Relaxed structures from a DFT study of interstitial H at the P core of the 30° Shockley partial in GaP (F-43m)

They can include metastable forms and reference structures, such as a clean host or a free molecule. Learned potentials proposed many of the starting structures, and made any amorphous part.

The defect in the dipole's cell (Ga288HP288, charge +1), relaxed in r2SCAN:
577
Lattice="20.6184 -18.908 0.9328 19.5518 18.908 -0.8187 0 0 15.4207" pbc="T T T"
P 12.016 9.046 -0.339
Ga 27.621 9.827 -0.278
P 16.538 5.897 -0.17
Ga 25.442 6.67 -0.197
P 18.741 9.034 -0.155
P 25.411 9.029 -0.202
Ga 14.265 9.826 -0.22
Ga 20.97 9.814 -0.151
P 14.286 12.19 -0.196
P 21.073 2.741 -0.063
Ga 16.608 3.542 -0.103
Ga 23.29 3.529 -0.09
P 23.224 5.887 -0.144
Ga 18.771 6.675 -0.141
P 20.968 12.175 -0.119
Ga 16.529 12.969 -0.126
Ga 23.189 12.955 -0.148
P 23.208 15.32 -0.078
Ga 21.182 0.384 0.048
P 16.59 15.33 -0.044
Ga 18.83 16.129 -0.02
P 12.473 -0.443 0.146
Ga 14.631 0.396 0.059
Ga 25.828 -2.747 0.231
Ga 12.496 -2.812 0.28
P 28.168 -6.675 0.393
Ga 10.316 -6.063 0.448
P 30.426 -3.452 0.39
Ga 30.409 -5.837 0.483
P 10.347 -3.745 0.452
P 8.069 -6.737 0.567
Ga 5.86 -2.8 0.68
Ga 32.693 -2.703 0.827
P 5.894 -0.405 0.802
Ga 6.028 3.664 0.797
Ga 3.731 0.384 0.901
P 39.641 -0.409 1.056
Ga 37.435 0.394 1.116
P 3.939 2.75 1.132
P 32.868 -0.357 1.227
P 6.367 5.918 1.308
Ga 33.161 3.602 1.44
P 33.198 5.952 1.475
Ga 8.662 6.644 1.508
P 9.221 -0.608 1.605
P 30.951 2.885 1.608
Ga 28.758 6.728 1.609
P 28.742 9.075 1.629
Ga 10.896 9.855 1.565
P 11 2.698 1.661
Ga 13.236 3.534 1.746
P 13.169 5.894 1.667
P 26.56 5.9 1.722
Ga 15.411 6.681 1.744
P 15.389 9.041 1.72
Ga 24.302 9.809 1.734
P 17.73 2.747 1.846
P 24.407 2.745 1.84
Ga 26.616 3.538 1.776
P 19.888 5.889 1.795
Ga 22.112 6.67 1.784
P 22.081 9.03 1.772
Ga 17.627 9.821 1.771
P 17.638 12.183 1.803
P 24.295 12.17 1.762
Ga 19.868 12.967 1.82
P 28.887 -0.394 1.883
Ga 24.537 0.387 1.938
Ga 19.955 3.531 1.853
P 19.917 15.33 1.9
Ga 22.142 16.125 1.88
P 15.652 -0.4 2.039
P 22.324 -0.404 1.975
Ga 11.314 0.37 2.003
Ga 17.865 0.392 1.995
P 18.004 -16.144 2.12
Ga 20.219 -15.34 2.088
P 20.233 -3.543 2.109
Ga 15.78 -2.759 2.136
Ga 22.457 -2.76 2.111
P 20.286 -12.982 2.161
Ga 15.858 -12.182 2.22
Ga 22.509 -12.189 2.167
P 15.865 -9.826 2.244
P 22.544 -9.831 2.2
Ga 18.083 -9.043 2.202
Ga 24.777 -9.048 2.247
P 18.065 -6.685 2.188
P 24.776 -6.689 2.22
Ga 20.288 -5.901 2.172
P 13.574 -3.562 2.224
P 26.973 -3.538 2.2
Ga 29.205 -2.711 2.24
Ga 30.939 0.627 2.241
Ga 13.612 -5.923 2.263
Ga 27.014 -5.898 2.292
Ga 9.194 -2.9 2.305
H 7.515 3.528 2.286
P 29.275 -9.882 2.402
Ga 11.417 -9.077 2.369
P 11.404 -6.725 2.397
P 31.531 -6.673 2.446
Ga 6.956 -5.964 2.508
P 6.975 -3.607 2.555
Ga 7.222 0.353 2.595
Ga 33.785 -5.914 2.654
P 33.837 -3.551 2.735
Ga 36.102 -2.78 2.825
P 2.731 -0.407 2.857
Ga 0.528 0.4 2.914
P 36.337 -0.42 3.026
Ga 34.143 0.361 3.124
P 34.245 2.752 3.325
P 7.678 2.621 3.375
Ga 32.094 6.721 3.423
Ga 29.885 3.695 3.547
P 9.79 5.82 3.484
P 29.857 6.018 3.537
P 12.019 9.045 3.519
Ga 9.951 3.436 3.611
Ga 12.031 6.671 3.573
Ga 14.265 9.831 3.637
Ga 27.632 9.832 3.574
P 14.365 2.744 3.718
P 27.727 2.755 3.697
P 16.535 5.891 3.687
P 23.231 5.89 3.709
Ga 18.769 6.674 3.716
Ga 25.448 6.68 3.655
P 18.745 9.035 3.7
P 25.417 9.039 3.651
Ga 20.974 9.818 3.704
P 14.279 12.196 3.662
P 20.982 12.183 3.735
Ga 16.522 12.971 3.734
Ga 23.207 12.969 3.707
Ga 27.802 0.372 3.827
P 21.078 2.744 3.789
Ga 16.603 3.532 3.756
Ga 23.293 3.53 3.762
P 16.574 15.332 3.821
P 23.261 15.339 3.775
Ga 18.811 16.129 3.84
P 19.005 -0.401 3.914
P 25.606 -0.407 3.905
Ga 14.483 0.392 3.939
Ga 21.213 0.387 3.894
P 21.322 -16.139 4.011
Ga 23.542 -15.317 4.048
Ga 19.115 -2.758 4.028
P 12.237 -0.42 4.046
Ga 16.897 -15.348 4.064
P 16.957 -12.984 4.131
P 23.622 -12.968 4.103
Ga 19.175 -12.192 4.099
P 19.194 -9.831 4.127
Ga 21.419 -9.045 4.126
P 21.408 -6.687 4.108
Ga 16.952 -5.906 4.117
Ga 23.64 -5.906 4.133
P 16.902 -3.548 4.059
P 23.587 -3.549 4.061
Ga 12.443 -2.776 4.14
Ga 25.817 -2.756 4.094
Ga 25.856 -12.197 4.179
P 25.914 -9.835 4.184
Ga 14.756 -9.051 4.183
P 14.737 -6.697 4.175
P 28.171 -6.671 4.244
P 30.44 -3.448 4.239
P 12.545 -9.844 4.265
Ga 28.16 -9.047 4.299
Ga 10.261 -5.905 4.313
Ga 30.413 -5.834 4.336
P 10.223 -3.511 4.325
P 8.061 -6.718 4.422
Ga 5.941 -2.788 4.529
P 6.201 -0.408 4.621
Ga 32.73 -2.734 4.669
Ga 3.946 0.399 4.742
Ga 31.009 0.624 4.722
P 39.578 -0.409 4.929
Ga 37.375 0.397 4.999
P 4.097 2.766 4.995
P 33.059 -0.414 5.072
Ga 6.334 3.576 5.135
P 6.4 5.924 5.165
Ga 33.182 3.608 5.275
P 33.205 5.956 5.331
P 30.987 2.869 5.425
Ga 8.66 6.673 5.363
Ga 10.9 9.867 5.419
P 13.166 5.883 5.531
Ga 28.753 6.736 5.488
P 28.741 9.081 5.492
P 11.029 2.669 5.598
Ga 13.259 3.52 5.637
Ga 26.607 3.542 5.612
P 19.89 5.889 5.649
P 26.555 5.904 5.577
Ga 15.408 6.677 5.601
Ga 22.114 6.669 5.636
P 15.389 9.038 5.574
P 22.08 9.028 5.627
Ga 17.627 9.819 5.624
Ga 24.301 9.806 5.59
P 24.29 12.164 5.623
P 29.065 -0.343 5.728
P 17.737 2.748 5.701
P 24.4 2.745 5.697
Ga 19.96 3.531 5.707
P 17.641 12.18 5.654
Ga 19.872 12.968 5.67
P 19.926 15.332 5.743
Ga 22.151 16.135 5.718
P 15.676 -0.405 5.837
P 22.302 -0.406 5.846
Ga 17.882 0.392 5.817
Ga 24.505 0.386 5.818
Ga 20.212 -15.339 5.949
P 17.992 -16.142 5.978
P 20.284 -12.979 6.019
Ga 22.507 -12.18 6.038
P 18.063 -6.684 6.048
Ga 20.286 -5.902 6.031
P 13.577 -3.567 6.047
P 20.23 -3.544 5.97
Ga 15.782 -2.764 5.975
Ga 22.453 -2.762 5.97
Ga 15.864 -12.178 6.075
P 15.866 -9.823 6.104
P 22.545 -9.823 6.057
Ga 18.084 -9.041 6.061
Ga 24.783 -9.044 6.103
P 24.785 -6.682 6.074
Ga 13.616 -5.927 6.103
Ga 27.024 -5.885 6.145
P 26.996 -3.52 6.051
Ga 29.234 -2.678 6.088
Ga 11.202 0.344 6.063
Ga 11.417 -9.08 6.192
P 11.407 -6.73 6.189
P 29.285 -9.861 6.251
P 31.532 -6.664 6.302
Ga 6.951 -5.972 6.374
Ga 9.162 -2.889 6.374
Ga 33.783 -5.907 6.519
P 6.952 -3.62 6.45
P 33.826 -3.545 6.614
P 2.768 -0.398 6.639
Ga 36.086 -2.766 6.692
Ga 0.56 0.404 6.718
Ga 7.094 0.41 6.687
P 36.267 -0.403 6.922
Ga 34.055 0.42 7.046
P 7.475 2.739 7.037
P 9.166 -0.595 7.062
P 34.233 2.785 7.191
P 9.775 5.854 7.33
Ga 32.086 6.726 7.276
Ga 9.774 3.477 7.388
Ga 29.891 3.592 7.381
P 29.871 5.951 7.383
Ga 12.022 6.674 7.427
P 12.019 9.049 7.372
Ga 27.621 9.828 7.432
P 27.708 2.772 7.541
P 16.542 5.899 7.543
Ga 25.442 6.67 7.513
P 25.411 9.029 7.508
Ga 14.266 9.828 7.491
P 14.288 12.192 7.514
Ga 27.88 0.419 7.619
P 14.404 2.742 7.587
P 21.073 2.742 7.648
Ga 16.623 3.544 7.616
Ga 23.29 3.528 7.621
P 23.224 5.887 7.566
Ga 18.774 6.677 7.571
P 18.743 9.035 7.556
Ga 20.971 9.815 7.559
P 20.97 12.175 7.591
Ga 16.53 12.971 7.584
Ga 23.189 12.956 7.562
P 23.211 15.319 7.632
P 25.666 -0.394 7.731
P 16.592 15.332 7.666
Ga 18.832 16.132 7.688
P 18.968 -0.4 7.778
Ga 14.641 0.394 7.774
Ga 21.183 0.384 7.758
P 21.34 -16.138 7.851
Ga 16.897 -15.344 7.926
Ga 23.573 -15.337 7.864
P 23.642 -12.978 7.949
P 16.885 -3.543 7.917
P 23.597 -3.543 7.913
Ga 19.102 -2.756 7.885
Ga 25.828 -2.747 7.941
P 12.486 -0.45 7.87
P 16.956 -12.981 7.989
Ga 19.175 -12.19 7.957
Ga 25.881 -12.195 8.024
P 19.198 -9.83 7.982
P 25.916 -9.832 8.041
Ga 14.745 -9.048 8.039
Ga 21.423 -9.042 7.983
P 14.722 -6.69 8.034
P 21.414 -6.684 7.963
Ga 16.941 -5.903 7.974
Ga 23.646 -5.902 7.986
Ga 12.499 -2.816 7.995
P 12.525 -9.825 8.121
P 28.169 -6.669 8.101
P 30.426 -3.449 8.099
Ga 28.16 -9.045 8.152
Ga 10.316 -6.062 8.16
Ga 30.409 -5.833 8.193
P 10.348 -3.745 8.166
P 8.069 -6.737 8.277
Ga 5.862 -2.794 8.392
Ga 32.693 -2.701 8.536
P 5.906 -0.413 8.524
Ga 3.758 0.425 8.629
P 39.643 -0.407 8.762
Ga 37.437 0.396 8.823
P 32.867 -0.356 8.936
P 4.058 2.774 8.859
Ga 6.323 3.55 8.938
P 6.386 5.909 9.028
Ga 33.159 3.603 9.148
P 33.197 5.952 9.185
Ga 8.64 6.67 9.218
P 9.219 -0.604 9.326
P 30.95 2.885 9.317
Ga 28.758 6.728 9.319
P 28.742 9.075 9.339
Ga 10.898 9.864 9.274
P 10.996 2.698 9.365
P 13.168 5.894 9.379
P 26.56 5.901 9.432
P 15.389 9.041 9.431
Ga 24.302 9.808 9.444
Ga 13.226 3.535 9.461
Ga 26.616 3.538 9.486
P 19.889 5.889 9.506
Ga 15.409 6.681 9.455
Ga 22.113 6.67 9.495
P 22.081 9.029 9.483
Ga 17.626 9.821 9.481
P 17.637 12.182 9.514
P 24.295 12.167 9.472
Ga 19.867 12.967 9.529
P 28.887 -0.393 9.593
Ga 24.537 0.387 9.649
P 17.735 2.747 9.565
P 24.408 2.745 9.551
Ga 19.959 3.531 9.567
P 19.916 15.329 9.608
Ga 22.14 16.125 9.586
P 22.324 -0.404 9.686
Ga 11.31 0.371 9.715
Ga 17.869 0.392 9.708
P 18.008 -16.143 9.827
Ga 20.226 -15.342 9.792
P 20.233 -3.543 9.819
Ga 15.781 -2.76 9.848
Ga 22.458 -2.76 9.821
P 15.657 -0.401 9.754
P 20.291 -12.982 9.871
Ga 15.857 -12.181 9.929
Ga 22.518 -12.191 9.881
P 22.546 -9.831 9.91
Ga 18.083 -9.041 9.912
P 18.065 -6.684 9.898
P 24.777 -6.686 9.93
Ga 20.288 -5.9 9.882
P 13.576 -3.564 9.938
P 26.974 -3.536 9.91
P 15.864 -9.825 9.954
Ga 24.78 -9.045 9.955
Ga 13.613 -5.925 9.975
Ga 27.014 -5.895 10.001
Ga 9.191 -2.895 10.017
Ga 29.206 -2.709 9.95
Ga 30.939 0.628 9.951
P 29.281 -9.861 10.107
Ga 11.417 -9.077 10.08
P 11.404 -6.726 10.108
P 31.534 -6.666 10.156
Ga 6.957 -5.965 10.218
P 6.975 -3.611 10.266
Ga 7.218 0.385 10.328
Ga 33.787 -5.91 10.364
P 33.838 -3.549 10.445
Ga 36.102 -2.778 10.534
P 2.727 -0.41 10.557
Ga 0.528 0.402 10.62
P 36.336 -0.419 10.733
Ga 34.142 0.362 10.832
P 7.508 2.706 10.835
P 34.242 2.753 11.032
Ga 32.094 6.72 11.133
Ga 9.786 3.452 11.21
P 9.777 5.838 11.176
P 29.856 6.019 11.248
P 12.017 9.045 11.227
Ga 29.885 3.695 11.257
Ga 12.019 6.668 11.279
Ga 14.261 9.829 11.347
Ga 27.632 9.832 11.285
P 14.354 2.742 11.429
P 27.727 2.756 11.407
P 16.532 5.889 11.398
P 23.232 5.89 11.42
Ga 18.766 6.672 11.426
Ga 25.448 6.68 11.366
P 18.742 9.032 11.41
P 25.417 9.039 11.362
Ga 20.971 9.815 11.414
P 14.278 12.195 11.372
P 20.979 12.178 11.445
Ga 16.52 12.97 11.443
Ga 23.203 12.962 11.415
Ga 27.802 0.373 11.537
P 21.081 2.743 11.502
Ga 16.595 3.531 11.469
Ga 23.295 3.53 11.474
P 16.572 15.331 11.531
P 23.253 15.329 11.482
Ga 18.809 16.126 11.547
P 19.007 -0.402 11.627
P 25.606 -0.406 11.616
Ga 14.481 0.391 11.649
Ga 21.214 0.387 11.605
P 21.324 -16.138 11.714
Ga 23.556 -15.336 11.717
Ga 19.116 -2.759 11.739
Ga 16.893 -15.347 11.768
P 16.956 -12.983 11.84
P 23.635 -12.977 11.81
Ga 19.174 -12.191 11.804
P 19.194 -9.83 11.836
Ga 21.419 -9.043 11.832
P 21.408 -6.686 11.818
Ga 16.952 -5.906 11.828
Ga 23.64 -5.904 11.842
P 16.903 -3.549 11.771
P 23.587 -3.548 11.772
Ga 25.818 -2.756 11.805
P 12.235 -0.419 11.756
Ga 25.874 -12.19 11.87
P 25.914 -9.828 11.895
Ga 14.756 -9.052 11.894
P 14.738 -6.698 11.887
P 30.441 -3.445 11.95
Ga 12.442 -2.775 11.851
P 12.545 -9.845 11.976
Ga 28.158 -9.04 12.005
P 28.172 -6.666 11.955
Ga 10.261 -5.906 12.023
Ga 30.414 -5.831 12.046
P 10.223 -3.512 12.034
P 8.061 -6.72 12.133
Ga 5.931 -2.801 12.238
P 6.176 -0.429 12.322
Ga 32.731 -2.733 12.379
Ga 3.93 0.391 12.442
Ga 31.009 0.624 12.432
P 39.572 -0.411 12.632
Ga 37.371 0.397 12.706
P 4.076 2.756 12.697
Ga 6.329 3.536 12.719
P 33.06 -0.413 12.782
P 6.391 5.901 12.863
Ga 33.183 3.608 12.985
P 33.205 5.956 13.041
P 30.987 2.869 13.135
Ga 8.642 6.669 13.057
Ga 10.897 9.864 13.127
P 10.941 2.672 13.242
P 13.154 5.876 13.235
Ga 28.754 6.735 13.199
P 28.741 9.08 13.203
Ga 13.2 3.51 13.324
Ga 26.608 3.542 13.323
P 26.556 5.904 13.288
Ga 15.4 6.67 13.309
Ga 22.113 6.668 13.347
P 15.383 9.033 13.284
P 22.079 9.027 13.338
Ga 17.623 9.815 13.335
Ga 24.3 9.804 13.3
P 24.288 12.162 13.333
P 29.066 -0.343 13.439
P 17.734 2.747 13.41
P 24.401 2.745 13.408
Ga 19.958 3.53 13.417
P 19.889 5.888 13.359
P 17.637 12.176 13.365
Ga 19.868 12.963 13.38
Ga 22.143 16.121 13.423
P 15.674 -0.405 13.547
Ga 17.88 0.391 13.528
Ga 24.506 0.386 13.53
P 19.918 15.326 13.453
Ga 20.196 -15.338 13.638
P 22.303 -0.407 13.558
P 17.981 -16.142 13.683
P 20.281 -12.979 13.724
Ga 22.506 -12.18 13.727
Ga 20.286 -5.902 13.741
P 20.23 -3.545 13.681
Ga 15.782 -2.764 13.686
Ga 22.453 -2.762 13.681
Ga 15.864 -12.179 13.784
P 15.867 -9.824 13.814
P 22.544 -9.823 13.764
Ga 18.084 -9.042 13.77
Ga 24.778 -9.037 13.805
P 18.064 -6.684 13.759
P 24.783 -6.678 13.785
Ga 13.616 -5.927 13.814
P 13.577 -3.567 13.757
P 26.996 -3.52 13.763
Ga 29.235 -2.678 13.799
Ga 11.183 0.361 13.758
Ga 11.418 -9.081 13.903
P 11.407 -6.731 13.899
Ga 27.025 -5.885 13.856
P 29.281 -9.863 13.958
P 31.53 -6.666 14.012
Ga 6.95 -5.976 14.085
Ga 9.159 -2.893 14.08
Ga 33.782 -5.908 14.229
P 6.949 -3.624 14.159
P 33.825 -3.546 14.324
P 2.749 -0.412 14.336
Ga 36.086 -2.767 14.402
Ga 0.543 0.395 14.424
Ga 7.072 0.381 14.366
P 36.267 -0.403 14.633
P 7.473 2.72 14.677
P 9.155 -0.595 14.764
Ga 34.055 0.419 14.757
P 34.232 2.784 14.902
P 9.772 5.853 15.028
Ga 32.087 6.726 14.987
Ga 9.781 3.485 15.093
Ga 29.893 3.591 15.092
P 29.872 5.95 15.094
Ga 12.025 6.673 15.135
Ga 27.88 0.419 15.33
P 14.38 2.742 15.276
P 27.71 2.772 15.253
P 25.667 -0.395 15.442
P 21.297 -16.144 15.55
Ga 23.506 -15.333 15.519
P 18.967 -0.4 15.488
Ga 16.896 -15.344 15.636
P 16.885 -3.543 15.627
P 23.597 -3.543 15.625
Ga 19.102 -2.757 15.595
P 16.956 -12.982 15.699
P 23.625 -12.978 15.651
Ga 19.174 -12.191 15.663
Ga 25.862 -12.181 15.693
P 19.198 -9.831 15.693
P 25.911 -9.826 15.747
Ga 14.745 -9.049 15.75
Ga 21.422 -9.042 15.69
P 14.723 -6.69 15.744
P 21.414 -6.684 15.674
Ga 16.941 -5.903 15.684
Ga 23.645 -5.901 15.698
P 12.525 -9.825 15.832
Ga 28.162 -9.052 15.861
